[optB88-vdW] Cd3 Co1 S4 [Amm2] (remark: doubtful: it includes the strain energy of another functional's geometry): E_form = -0.7 eV per atom
[PET-OMat-S (machine-learned potential)] As2 Cu1 Mn3 [P4mm]: E_form = -0.2 eV per atom